Relaxed structures from a DFT study of interstitial O near the interface of amorphous Al2O3 on amorphous In3GaZn2O8

They can include metastable forms and reference structures, such as a clean host or a free molecule. Learned potentials proposed many of the starting structures, and made any amorphous part.

A periodic cell (Al52Ga10In30O159Zn20, charge +1, net moment 1 μB), relaxed in HSE06:
271
Lattice="11 0 0 0 11 0 0 0 26.1985" pbc="T T T"
O 7.547 9.444 0.229
O 0.31 10.062 0.21
In 8.238 3.51 0.363
O 5.519 7.144 0.625
Zn 3.621 0.235 0.734
Zn 6.918 0.215 0.733
In 2.587 3.639 0.686
O 5.986 3.172 1.125
Ga 5.707 5.245 1.053
O 9.166 5.163 1.065
In 3.467 7.426 1.143
In 9.396 9.168 1.062
In 10.922 6.217 1.248
O 1.324 7.762 1.16
O 3.822 5.183 1.417
Zn 0.049 2.173 1.595
O 9.187 2.261 1.683
O 3.361 1.893 1.834
O 3.278 9.6 1.766
Zn 1.331 9.734 2.001
O 5.898 0.073 2.378
O 9.431 7.512 2.353
O 1.325 3.384 2.477
O 8.871 10.518 2.581
O 0.864 0.639 2.677
In 5.339 2.049 2.722
O 6.495 5.64 2.748
Zn 8.414 5.724 2.754
O 3.929 7.174 3.231
Ga 2.305 1.683 3.424
Zn 3.998 5.076 3.431
Zn 8.857 2.675 3.502
O 0.532 6.367 3.523
In 4.171 9.481 3.636
Ga 10.298 10.976 3.644
O 0.207 9.318 3.68
O 7.139 1.95 3.943
O 9.426 4.463 4.047
O 4.668 3.429 4.081
Ga 10.19 7.639 4.064
In 7.221 10.666 4.064
In 0.622 4.317 4.218
O 3.572 0.44 4.258
Zn 2.276 7.03 4.317
O 6.042 8.956 4.26
In 6.221 6.896 4.502
O 10.009 1.472 4.64
O 2.54 5.191 4.892
O 8.45 7.079 4.907
O 1.75 2.528 5.006
O 2.852 8.687 5.217
O 8.857 10.127 5.447
In 6.204 2.947 5.539
Zn 1.079 9.381 5.464
O 6.685 5.033 5.634
O 10.788 7.919 5.877
O 6.471 0.539 6.023
Zn 4.35 0.597 6.021
In 8.76 5.035 5.993
In 8.873 1.06 6.347
O 10.868 4.343 6.28
O 5.057 6.958 6.272
In 2.889 3.902 6.432
Zn 1.118 1.488 6.516
O 4.476 2.472 6.617
O 8.024 3.02 6.706
In 8.803 8.375 6.704
O 0.951 10.629 6.877
In 3.85 8.334 7.117
O 0.758 4.814 7.312
Zn 5.725 5.485 7.309
Zn 0.294 6.705 7.349
O 10.467 2.159 7.395
O 9.286 6.386 7.571
O 4.32 10.354 7.56
O 2.106 2.534 7.873
O 1.771 7.899 7.913
O 7.177 8.748 7.904
In 6.441 10.767 8.021
O 4.063 4.698 8.135
O 8.399 0.599 8.335
Ga 0.895 9.564 8.335
In 4.048 2.493 8.73
In 7.78 2.813 8.822
O 10.153 9.165 8.84
O 5.996 1.723 8.942
O 6.772 4.857 8.873
In 0.418 3.199 9.086
Zn 8.587 5.613 9.236
O 4.379 8.065 9.195
O 9.429 3.875 9.676
In 6.558 8.126 9.806
Zn 2.258 7.588 9.852
O 1.852 9.704 9.899
In 4.007 10.081 9.914
O 10.977 1.275 9.957
In 9.312 0.119 10.145
O 3.432 1.038 10.068
In 4.753 5.237 10.07
O 6.135 10.152 10.139
O 1.852 3.86 10.406
O 8.48 7.211 10.39
Ga 10.113 8.096 10.39
Zn 1.603 0.563 10.605
O 0.492 6.942 10.602
O 4.626 3.29 10.734
Zn 5.969 1.656 10.942
O 8.016 1.699 10.852
O 3.184 6.394 11.067
O 5.976 6.542 11.107
O 9.831 9.574 11.538
Ga 2.996 2.901 11.608
In 9.149 3.031 11.918
In 1.398 5.399 11.864
O 3.764 9.55 12.052
Zn 7.819 6.489 12.167
O 2.06 1.447 12.269
In 4.492 7.494 12.33
O 10.829 4.017 12.397
O 7.905 4.609 12.603
O 5.393 1.229 12.706
O 6.239 8.532 12.761
O 2.918 4.229 12.864
Zn 5.54 10.337 12.862
O 10.028 1.434 13.274
Ga 9.92 9.031 13.325
O 8.708 7.635 13.508
Ga 0.841 1.489 13.601
In 2.473 9.467 13.677
O 0.624 8.437 13.751
O 0.834 5.736 13.966
O 3.404 7.541 14.032
Al 10.939 4.263 14.125
Ga 5.919 2.076 14.221
O 5.684 3.914 14.271
Al 7.52 4.267 14.295
O 7.731 2.458 14.423
Zn 3.856 4.518 14.421
O 1.39 0.016 14.56
In 7.134 8.514 14.635
O 0.936 2.943 14.721
O 6.367 10.466 14.708
O 9.438 9.985 14.849
O 9.426 4.546 14.986
Al 0.736 7.129 14.952
In 9.144 1.12 15.206
O 7.277 5.749 15.368
O 3.053 9.401 15.741
O 5.267 1.601 15.935
O 10.197 7.294 15.867
Al 3.63 7.651 15.882
O 4.054 5.8 15.953
Al 8.977 5.992 15.952
O 5.619 7.709 15.981
O 1.908 6.883 16.212
Al 6.157 0.089 16.317
O 3.02 3.558 16.283
Al 9.769 9.001 16.327
Al 1.828 10.567 16.278
Al 5.774 5.889 16.426
Al 1.219 2.683 16.478
O 8.079 8.52 16.643
O 10.384 2.113 16.661
Al 2.377 5.215 16.732
O 7.836 0.451 16.793
O 2.039 1.19 16.894
O 0.296 9.758 16.944
Al 4.556 2.904 16.959
O 0.656 4.334 17.062
O 5.754 4.211 17.236
Al 9.788 3.603 17.432
O 5.497 9.877 17.418
O 8.901 5.183 17.521
Al 6.54 8.308 17.514
O 8.054 2.921 17.856
O 3.831 7.784 17.882
O 6.637 6.438 17.987
Al 7.282 4.496 18.128
O 2.588 10.307 18.221
Al 7.923 1.264 18.354
Al 4.076 9.438 18.352
O 4.211 2.072 18.451
O 2.539 5.333 18.482
Al 2.549 1.183 18.716
Al 0.835 9.656 18.682
O 1.432 2.607 18.863
Al 2.699 6.995 18.979
Al 1.099 4.401 19.116
O 6.473 0.648 19.167
O 10.203 3.528 19.215
O 1.325 8.041 19.186
O 6.814 8.578 19.266
O 10.147 9.12 19.269
O 9.333 0.921 19.371
O 0.031 5.79 19.469
O 0.774 0.233 19.588
Al 10.891 1.886 19.575
Al 7.213 6.85 19.714
O 7.507 4.794 19.886
Al 10.662 7.476 19.931
Al 5.078 1.595 19.959
Al 9.435 5.078 20
O 8.922 6.848 20.077
O 4.52 9.408 20.146
Al 6.37 10.044 20.29
Al 9.479 10.386 20.255
O 3.364 0.928 20.391
O 3.417 6.818 20.575
O 5.923 6.441 20.89
O 5.905 2.897 20.955
O 1.804 4.361 20.95
O 7.969 10.239 21.063
O 0.421 1.931 21.312
Al 6.129 4.689 21.33
Al 4.811 7.814 21.31
O 5.577 0.428 21.386
Al 0.935 0.214 21.481
Al 3.786 10.536 21.465
O 0.156 7.457 21.645
O 2.078 9.864 21.564
O 9.852 4.646 21.671
Al 2.93 5.535 21.675
O 10.398 10.412 21.738
O 6.14 8.846 21.976
Al 1.348 3.128 22.126
O 4.346 4.602 22.225
Al 6.489 1.754 22.278
Al 1.7 8.182 22.402
Al 0.114 5.778 22.556
O 3.605 8.284 22.605
Al 7.55 9.59 22.641
O 8.152 2.305 22.702
O 7.179 4.869 22.838
O 1.878 6.334 22.845
O 2.748 2.415 23.008
Al 8.816 4.1 23.005
O 3.983 10.929 23.27
O 0.999 0.437 23.427
O 0.66 4.071 23.409
Al 10.415 9.976 23.416
Al 4.119 3.409 23.514
O 8.951 8.884 23.468
O 7.048 0.082 23.582
O 5.57 2.405 23.679
O 9.81 5.903 23.788
Al 2.646 0.851 23.868
O 0.729 8.832 23.878
O 4.984 6.441 24.093
Al 8.471 1.421 24.23
Al 6.521 5.755 24.242
Al 4.109 7.897 24.229
Al 5.406 10.783 24.314
Al 9.209 7.379 24.424
O 9.803 0.289 24.546
O 9.336 3.368 24.625
O 5.353 9.091 24.822
O 7.525 7.099 24.864
Al 0.061 3.785 25.018
Al 0.523 0.554 25.303
O 3.973 3.361 25.296
O 2.794 8.027 25.375
O 2.338 0.508 25.526
O 7.439 1.771 25.637
Al 5.659 2.571 25.577
O 6.552 4.6 25.577
Al 1.025 8.451 25.631
O 5.176 0.738 25.793
O 10.252 7.747 25.812
Al 6.5 8.186 25.831
O 0.466 2.247 25.851
O 0.922 4.821 26.177

A periodic cell (Al52Ga10In30O159Zn20), relaxed in HSE06:
271
Lattice="11 0 0 0 11 0 0 0 26.1985" pbc="T T T"
O 7.547 9.444 0.238
O 0.33 10.047 0.208
In 8.238 3.51 0.381
In 2.576 3.716 0.636
O 5.518 7.169 0.614
Zn 6.946 0.21 0.782
Zn 3.602 0.295 0.77
O 9.239 5.149 1.021
Ga 5.726 5.278 1.044
O 5.991 3.178 1.109
In 3.463 7.443 1.129
In 9.386 9.082 1.085
O 1.314 7.703 1.152
O 3.85 5.2 1.411
In 0.083 6.014 1.371
Zn 0.05 2.321 1.594
O 9.174 2.248 1.701
O 3.264 9.637 1.775
O 3.284 1.988 1.9
Zn 1.32 9.704 1.973
O 1.051 3.895 2.218
O 5.869 0.1 2.398
O 9.47 7.462 2.392
O 0.862 0.738 2.601
O 8.856 10.482 2.577
In 5.368 2.084 2.723
O 6.532 5.659 2.73
Zn 8.457 5.717 2.711
O 3.932 7.203 3.2
Zn 4.061 5.089 3.428
Ga 10.311 0.039 3.542
Ga 2.355 1.525 3.487
Zn 8.868 2.697 3.533
O 0.573 6.437 3.602
In 4.215 9.428 3.629
O 0.224 9.384 3.658
O 7.161 1.938 3.948
O 9.43 4.489 4.037
O 4.741 3.448 4.084
Ga 10.201 7.666 4.106
In 7.227 10.705 4.149
In 0.663 4.354 4.208
O 6.104 8.938 4.207
O 3.523 0.337 4.311
Zn 2.32 7.036 4.348
In 6.319 6.897 4.537
O 10.03 1.468 4.608
O 1.739 2.552 4.889
O 2.62 5.19 4.864
O 8.48 7.114 4.971
O 2.903 8.67 5.242
Zn 1.134 9.414 5.423
In 6.235 2.896 5.574
O 6.723 5.018 5.648
O 8.804 10.181 5.57
O 10.804 8.002 5.901
O 6.306 0.512 5.996
In 8.797 5.03 6.013
Zn 4.283 0.601 6.078
O 10.924 4.551 6.184
O 5.112 6.984 6.285
In 9.111 1.085 6.464
Zn 1.104 1.549 6.495
In 2.9 3.967 6.459
O 4.462 2.505 6.603
O 8.053 2.986 6.715
In 8.822 8.411 6.78
O 1.097 10.639 6.848
In 3.876 8.326 7.155
O 0.82 4.861 7.278
Zn 5.756 5.488 7.31
Zn 0.308 6.733 7.341
O 10.565 2.017 7.506
O 9.308 6.404 7.599
O 4.28 10.356 7.635
O 2.152 2.562 7.835
O 1.807 7.898 7.928
O 7.161 8.749 7.963
In 6.425 10.77 8
O 4.083 4.741 8.145
Ga 0.933 9.571 8.291
O 8.349 0.564 8.375
In 4.045 2.515 8.73
In 7.78 2.795 8.824
O 10.183 9.163 8.809
O 5.973 1.724 8.926
O 6.778 4.85 8.883
In 0.384 3.092 9.045
Zn 8.59 5.612 9.24
O 4.37 8.081 9.253
O 9.413 3.873 9.685
Zn 2.28 7.581 9.862
In 6.553 8.171 9.882
O 1.821 9.743 9.896
In 3.972 10.137 9.916
O 3.347 1.102 10.103
In 4.795 5.232 10.081
In 9.286 0.121 10.158
O 6.092 10.196 10.174
O 10.862 1.39 10.344
O 1.824 3.783 10.385
O 8.493 7.213 10.398
Ga 10.134 8.089 10.366
O 0.517 6.946 10.615
Zn 1.522 0.542 10.681
O 4.643 3.288 10.73
Zn 5.977 1.678 10.948
O 7.977 1.699 10.868
O 3.197 6.361 11.074
O 5.999 6.535 11.143
O 9.823 9.552 11.528
Ga 2.995 2.814 11.566
In 9.246 2.984 11.835
In 1.418 5.34 11.836
O 3.732 9.551 12.048
Zn 7.86 6.417 12.153
O 2.096 1.378 12.345
In 4.484 7.504 12.317
O 10.845 4.028 12.421
O 7.96 4.551 12.607
O 5.364 1.242 12.711
O 6.226 8.568 12.731
O 2.913 4.153 12.835
Zn 5.521 10.357 12.835
O 10.023 1.444 13.321
Ga 9.91 8.999 13.31
O 8.69 7.607 13.501
Ga 0.839 1.474 13.628
O 0.613 8.414 13.747
In 2.454 9.47 13.675
O 0.878 5.703 13.993
O 3.399 7.544 14.023
Al 10.953 4.248 14.147
Ga 5.904 2.07 14.229
O 5.685 3.912 14.256
Al 7.534 4.23 14.288
Zn 3.849 4.497 14.378
O 7.706 2.437 14.494
In 7.124 8.518 14.607
O 1.344 10.98 14.585
O 6.355 10.463 14.703
O 0.938 2.924 14.751
O 9.416 9.955 14.835
Al 0.74 7.109 14.948
O 9.446 4.517 15.031
In 9.141 1.102 15.219
O 7.282 5.714 15.366
O 3.051 9.392 15.741
O 5.249 1.586 15.945
O 4.045 5.78 15.92
O 10.198 7.272 15.863
Al 3.628 7.642 15.866
Al 8.972 5.979 15.96
O 5.616 7.689 15.957
O 1.909 6.884 16.219
Al 6.15 0.078 16.313
O 3.009 3.541 16.297
Al 9.76 8.978 16.311
Al 1.816 10.544 16.283
Al 5.766 5.864 16.399
Al 1.221 2.665 16.507
O 8.073 8.489 16.63
O 10.385 2.085 16.688
Al 2.377 5.206 16.711
O 7.831 0.422 16.802
O 2.046 1.164 16.896
O 0.28 9.737 16.946
Al 4.539 2.885 16.966
O 0.647 4.329 17.063
O 5.735 4.195 17.231
Al 9.777 3.594 17.408
O 5.491 9.859 17.407
O 8.891 5.176 17.539
Al 6.53 8.287 17.497
O 8.04 2.908 17.843
O 3.836 7.768 17.872
O 6.618 6.422 17.97
Al 7.263 4.48 18.116
O 2.579 10.282 18.226
Al 4.072 9.421 18.344
Al 7.912 1.252 18.353
O 4.2 2.055 18.463
O 2.537 5.324 18.463
Al 2.538 1.16 18.719
Al 0.823 9.642 18.682
O 1.422 2.593 18.831
Al 2.691 6.984 18.96
Al 1.09 4.394 19.085
O 6.462 0.636 19.167
O 10.194 3.517 19.197
O 1.313 8.025 19.174
O 6.799 8.563 19.252
O 10.14 9.116 19.28
O 9.321 0.912 19.373
O 0.026 5.78 19.457
O 0.768 0.224 19.575
Al 10.88 1.875 19.552
Al 7.194 6.834 19.698
O 7.482 4.778 19.873
Al 10.647 7.465 19.918
Al 5.067 1.579 19.97
Al 9.419 5.069 19.957
O 8.906 6.837 20.038
O 4.508 9.396 20.14
Al 6.358 10.026 20.285
Al 9.469 10.382 20.263
O 3.34 0.917 20.403
O 3.41 6.811 20.558
O 1.817 4.341 20.911
O 5.911 6.426 20.88
O 5.897 2.872 20.969
O 7.955 10.233 21.059
O 0.423 1.92 21.29
Al 6.118 4.672 21.323
Al 4.801 7.802 21.3
O 5.556 0.405 21.382
Al 0.932 0.207 21.475
Al 3.775 10.519 21.473
O 9.815 4.658 21.634
O 0.13 7.453 21.632
O 2.063 9.847 21.556
Al 2.921 5.525 21.651
O 10.389 10.421 21.745
O 6.136 8.829 21.963
Al 1.354 3.119 22.09
O 4.337 4.598 22.214
Al 6.491 1.714 22.295
Al 1.679 8.172 22.395
Al 0.085 5.772 22.524
O 3.595 8.278 22.595
Al 7.532 9.595 22.644
O 8.149 2.307 22.689
O 7.158 4.868 22.834
O 1.857 6.321 22.81
O 2.738 2.427 23.012
Al 8.803 4.118 22.983
O 0.611 4.059 23.334
O 3.964 10.931 23.28
O 1 0.427 23.433
Al 10.412 9.986 23.429
Al 4.122 3.41 23.509
O 8.942 8.898 23.463
O 7.012 0.092 23.559
O 5.565 2.395 23.681
O 9.777 5.894 23.76
Al 2.634 0.865 23.877
O 0.715 8.814 23.868
O 4.968 6.439 24.093
Al 8.521 1.497 24.245
Al 6.514 5.767 24.237
Al 4.098 7.901 24.224
Al 5.391 10.796 24.328
Al 9.204 7.382 24.416
O 9.808 0.31 24.556
O 9.325 3.356 24.6
O 7.511 7.12 24.839
O 5.345 9.098 24.81
Al 0.058 3.812 24.963
Al 0.518 0.57 25.336
O 3.989 3.372 25.291
O 2.782 8.038 25.367
O 2.335 0.575 25.547
O 7.442 1.775 25.635
Al 5.662 2.558 25.577
O 6.579 4.633 25.587
Al 0.988 8.404 25.629
O 5.167 0.745 25.814
O 0.442 2.287 25.838
O 10.228 7.76 25.797
Al 6.498 8.205 25.82
O 1.003 4.911 25.966

A periodic cell (Al52Ga10In30O159Zn20), relaxed in HSE06:
271
Lattice="11 0 0 0 11 0 0 0 26.1985" pbc="T T T"
O 7.522 9.425 0.25
O 0.33 10.02 0.221
In 8.229 3.527 0.35
In 2.56 3.672 0.648
O 5.476 7.149 0.637
Zn 3.604 0.241 0.774
Zn 6.968 0.214 0.782
O 9.243 5.159 0.988
O 5.957 3.174 1.106
Ga 5.684 5.247 1.068
In 9.375 9.065 1.072
In 3.428 7.402 1.173
O 1.281 7.658 1.191
O 3.805 5.173 1.446
In 0.105 5.931 1.446
Zn 0.024 2.288 1.611
O 9.143 2.257 1.676
O 3.238 9.595 1.811
O 3.249 1.946 1.89
Zn 1.285 9.677 2
O 1.011 3.884 2.261
O 5.867 0.113 2.38
O 9.486 7.457 2.39
O 0.819 0.688 2.603
Zn 8.429 5.758 2.65
O 8.829 10.478 2.553
In 5.335 2.082 2.714
O 6.522 5.665 2.724
O 3.863 7.128 3.28
Ga 2.325 1.472 3.474
Zn 8.784 2.741 3.479
Zn 3.929 5.061 3.495
Ga 10.257 0.005 3.573
O 0.518 6.359 3.706
O 0.197 9.364 3.71
In 4.141 9.395 3.687
O 7.112 1.968 3.968
O 9.379 4.532 3.987
O 4.689 3.446 4.056
Ga 10.178 7.653 4.114
In 7.178 10.709 4.119
O 6.052 8.937 4.202
O 3.524 0.332 4.322
In 0.587 4.22 4.293
Zn 2.247 7.012 4.45
O 9.989 1.52 4.543
In 6.264 6.892 4.515
O 1.685 2.467 4.854
O 2.478 5.156 5.025
O 8.443 7.151 4.961
O 2.838 8.687 5.278
Zn 1.084 9.448 5.511
O 8.819 10.222 5.49
In 6.127 2.927 5.584
O 6.654 5.034 5.638
O 10.798 7.973 5.936
O 6.298 0.535 5.991
In 8.717 4.997 5.96
Zn 4.275 0.66 6.087
In 9.072 1.177 6.35
O 10.649 3.977 6.282
O 5.099 7.011 6.308
Zn 1.246 1.579 6.522
O 4.354 2.574 6.628
O 7.975 2.997 6.698
In 8.82 8.432 6.744
In 2.776 4.255 6.816
O 0.827 10.747 6.891
O 10.625 2.769 7.072
In 3.913 8.382 7.206
Zn 0.278 6.609 7.251
Zn 5.811 5.558 7.355
O 9.285 6.359 7.512
O 4.28 10.415 7.631
O 2.106 2.596 7.933
O 1.873 8.024 7.91
O 7.263 8.863 8.006
In 6.471 10.837 7.999
O 1.331 5.308 8.112
O 8.517 0.692 8.275
O 4.217 4.757 8.26
Ga 0.964 9.613 8.355
In 4.114 2.518 8.754
In 7.836 2.856 8.836
O 6.066 1.768 8.862
O 6.859 4.894 8.9
O 10.208 9.2 8.873
In 0.483 3.445 9.102
Zn 8.645 5.693 9.239
O 4.57 8.133 9.261
Zn 2.082 6.722 9.422
O 9.461 3.952 9.69
O 1.796 9.977 9.904
In 3.915 10.08 9.926
O 10.933 1.516 9.994
In 6.621 8.282 9.952
In 9.433 0.137 10.082
O 3.512 1.124 10.143
In 4.965 5.193 10.184
O 6.105 10.333 10.172
O 8.535 7.275 10.405
Ga 10.216 8.111 10.418
O 1.961 3.784 10.508
Zn 1.588 0.786 10.561
O 0.494 6.854 10.661
O 8.074 1.674 10.816
O 4.788 3.256 10.772
Zn 6.044 1.464 10.89
O 3.238 6.316 10.969
O 6.07 6.572 11.202
O 9.89 9.598 11.544
Ga 3.163 2.817 11.643
In 9.249 3.002 11.853
In 1.507 5.334 11.942
O 3.728 9.588 12.059
Zn 7.899 6.436 12.154
In 4.446 7.546 12.22
O 2.127 1.419 12.324
O 10.876 4.016 12.438
O 8.001 4.57 12.621
O 5.385 1.272 12.713
O 6.205 8.626 12.69
O 3.023 4.17 12.897
Zn 5.471 10.388 12.884
O 10.06 1.44 13.284
Ga 9.922 9.038 13.317
O 8.691 7.651 13.493
Ga 0.876 1.486 13.611
In 2.436 9.456 13.655
O 0.608 8.402 13.758
O 0.895 5.689 14.031
O 3.421 7.532 13.985
Ga 5.946 2.085 14.227
Al 10.958 4.238 14.166
O 5.744 3.925 14.287
Al 7.576 4.246 14.306
Zn 3.927 4.539 14.432
O 7.755 2.441 14.472
In 7.1 8.519 14.578
O 1.355 10.985 14.571
O 6.358 10.467 14.714
O 0.949 2.918 14.761
O 9.441 9.982 14.846
Al 0.74 7.111 14.967
O 9.456 4.527 15.055
In 9.177 1.107 15.211
O 7.303 5.736 15.379
O 3.054 9.386 15.719
Al 3.641 7.647 15.845
O 5.281 1.604 15.944
O 4.065 5.797 15.949
O 10.204 7.281 15.879
Al 8.98 5.995 15.99
O 5.624 7.702 15.954
O 1.927 6.89 16.218
Al 6.167 0.089 16.321
O 3.025 3.551 16.314
Al 9.762 8.993 16.316
Al 1.827 10.544 16.27
Al 5.788 5.881 16.416
Al 1.239 2.667 16.519
O 8.076 8.501 16.62
O 10.398 2.088 16.693
Al 2.384 5.212 16.722
O 7.85 0.431 16.8
O 2.064 1.162 16.888
O 0.291 9.743 16.945
Al 4.558 2.892 16.971
O 0.655 4.335 17.065
O 5.75 4.207 17.242
Al 9.79 3.598 17.414
O 5.497 9.871 17.411
Al 6.542 8.305 17.496
O 8.902 5.181 17.561
O 8.054 2.912 17.849
O 3.847 7.773 17.877
O 6.632 6.439 17.976
Al 7.274 4.479 18.13
O 2.59 10.283 18.223
Al 7.926 1.254 18.354
Al 4.083 9.424 18.351
O 4.214 2.056 18.46
O 2.539 5.331 18.474
Al 2.551 1.159 18.714
Al 0.831 9.645 18.68
O 1.431 2.591 18.822
Al 2.701 6.992 18.965
Al 1.094 4.395 19.094
O 6.474 0.641 19.17
O 10.209 3.517 19.202
O 1.319 8.028 19.178
O 6.807 8.575 19.255
O 10.145 9.118 19.278
O 9.33 0.911 19.378
O 0.03 5.784 19.464
O 0.778 0.222 19.58
Al 10.891 1.871 19.554
Al 7.197 6.846 19.705
O 7.485 4.783 19.883
Al 10.653 7.469 19.922
Al 5.077 1.584 19.968
Al 9.424 5.073 19.961
O 8.91 6.842 20.046
O 4.512 9.399 20.149
Al 6.362 10.032 20.29
Al 9.472 10.379 20.268
O 3.352 0.922 20.397
O 3.409 6.814 20.569
O 1.816 4.335 20.916
O 5.913 6.434 20.887
O 5.899 2.879 20.97
O 7.958 10.231 21.067
O 0.428 1.916 21.292
Al 6.118 4.678 21.329
Al 4.796 7.804 21.318
O 5.563 0.412 21.385
Al 0.932 0.202 21.485
Al 3.779 10.531 21.471
O 9.817 4.652 21.636
O 0.131 7.454 21.638
O 2.072 9.849 21.564
Al 2.916 5.523 21.655
O 10.392 10.411 21.751
O 6.13 8.834 21.975
Al 1.351 3.115 22.099
O 4.334 4.597 22.216
Al 6.486 1.724 22.298
Al 1.68 8.169 22.404
Al 0.078 5.77 22.531
O 3.587 8.26 22.619
Al 7.532 9.59 22.649
O 8.146 2.3 22.698
O 7.154 4.865 22.843
O 1.849 6.311 22.818
O 2.736 2.421 23.018
Al 8.805 4.12 22.993
O 0.605 4.051 23.346
O 3.967 10.929 23.278
O 0.998 0.425 23.44
Al 10.408 9.965 23.434
Al 4.116 3.411 23.515
O 8.936 8.881 23.46
O 7.012 0.077 23.577
O 5.56 2.399 23.684
O 9.754 5.885 23.755
Al 2.635 0.857 23.884
O 0.721 8.808 23.878
O 4.948 6.417 24.112
Al 8.508 1.47 24.247
Al 6.5 5.758 24.247
Al 4.072 7.874 24.252
Al 5.386 10.772 24.334
Al 9.18 7.369 24.422
O 9.803 0.288 24.564
O 9.328 3.343 24.604
O 5.314 9.079 24.831
O 7.487 7.116 24.853
Al 0.061 3.784 24.976
Al 0.52 0.542 25.343
O 3.976 3.359 25.297
O 2.757 8.001 25.402
O 2.337 0.543 25.552
O 7.43 1.77 25.635
Al 5.645 2.538 25.578
O 6.568 4.632 25.6
Al 0.968 8.372 25.646
O 5.156 0.728 25.814
O 10.21 7.762 25.784
Al 6.465 8.186 25.843
O 0.443 2.259 25.856
O 1.005 4.873 25.99
